{"compound": "Ba2TaAs3", "space_group": "Cmcm", "method": "r2SCAN+D3(BJ)-ATM", "density of states within about 0.4 eV of the Fermi level [states/eV per atom]": 0.250}
{"compound": "ordered VPtS1.5Se2.5", "space_group": "Cm", "system": "point defect Te(S) (site 2 of 3), 1-in-6 replacement", "method": "rVV10", "remark": "doubtful: it relaxed to a cell whose proportions differ from the given one's by over 8%", "density of states within about 0.4 eV of the Fermi level [states/eV per atom]": 0.474, "spin polarisation near the Fermi level [%]": 50.99, "net spin moment of the cell [μB]": 3.793, "largest spin moment on one atom [μB]": 1.040}
{"compound": "hexagonal Sb2Te", "space_group": "P-3m1", "system": "point defect Mn(Sb) (site 3 of 3), 1-in-24 replacement", "method": "r2SCAN+rVV10", "density of states within about 0.4 eV of the Fermi level [states/eV per atom]": 0.203, "spin polarisation near the Fermi level [%]": 24.00, "net spin moment of the cell [μB]": 4.592, "largest spin moment on one atom [μB]": 4.371}
{"compound": "Ba2Pt5Si", "space_group": "I4mm", "system": "point defect As(Si), 1-in-4 replacement", "method": "r2SCAN+SOC", "density of states within about 0.4 eV of the Fermi level [states/eV per atom]": 0.326}
{"compound": "BaPt2Cu2Au", "space_group": "Cccm", "method": "DFT (PBEsol)", "density of states within about 0.4 eV of the Fermi level [states/eV per atom]": 0.422, "shear modulus (Hill average) [GPa]": 43.93, "Young's modulus (Hill average) [GPa]": 117.6, "highest zone-centre vibration of the computed cell [cm⁻¹]": 222.1, "energy of mixing from BaPt2Au3 and BaPt2Cu3 in the P6/mmm structure [meV/atom]": -9.837, "Poisson's ratio (Hill average)": 0.339}
{"compound": "Sc5As2Se2", "space_group": "Cmce", "system": "point defect Lu(Sc) (next to 4 As and 2 Se), 1-in-20 replacement", "method": "DFT (r2SCAN)", "density of states within about 0.4 eV of the Fermi level [states/eV per atom]": 0.751}
{"compound": "ZrTa5Mo6", "space_group": "C2/m", "method": "optB88-vdW", "density of states within about 0.4 eV of the Fermi level [states/eV per atom]": 0.920}
{"compound": "In3Cu2Co2Sb3", "space_group": "P3m1", "system": "Ga substituting for Co (next to 1 Cu, 1 In and 6 Sb), 1 in 6", "method": "HISS", "density of states within about 0.4 eV of the Fermi level [states/eV per atom]": 0.303}
{"compound": "TiAuZnGa", "space_group": "P-1", "method": "r2SCAN+D3(BJ)-ATM", "density of states within about 0.4 eV of the Fermi level [states/eV per atom]": 0.540}
{"compound": "Ba4Pd4LiAg3Zn4", "space_group": "R3m", "method": "DFT (r2SCAN)", "density of states within about 0.4 eV of the Fermi level [states/eV per atom]": 0.406, "energy of mixing from BaPdAgZn and BaPdLiZn in the R3m structure [meV/atom]": -6.607}
{"compound": "Sc4Rh8Zn2InGe", "space_group": "C2/m", "method": "SG4", "density of states within about 0.4 eV of the Fermi level [states/eV per atom]": 0.273}
{"compound": "Pd4InGa5", "space_group": "Cm", "method": "DFT (r2SCAN)", "density of states within about 0.4 eV of the Fermi level [states/eV per atom]": 0.255, "energy of mixing from Pd2In3 and Pd2Ga3 in the P-3m1 structure [meV/atom]": 10.81}
{"compound": "Ti6Al2N", "space_group": "P-3m1", "system": "neutral Al-on-Ti antisite, 27-atom cell", "method": "optB88-vdW", "density of states within about 0.4 eV of the Fermi level [states/eV per atom]": 0.953}
{"compound": "Ta3Si5C8", "space_group": "Pm", "system": "Sb substituting for Si (site 4 of 5), 1 in 10", "method": "r2SCAN+SOC", "density of states within about 0.4 eV of the Fermi level [states/eV per atom]": 0.279}
{"compound": "Y6SiAs2Se3", "space_group": "C2/m", "system": "point defect V(As)^0, 36-atom supercell", "method": "HISS", "density of states within about 0.4 eV of the Fermi level [states/eV per atom]": 0.269}
{"compound": "Pd15WAl32", "space_group": "Im-3m", "method": "AM05", "remark": "doubtful", "density of states within about 0.4 eV of the Fermi level [states/eV per atom]": 0.375}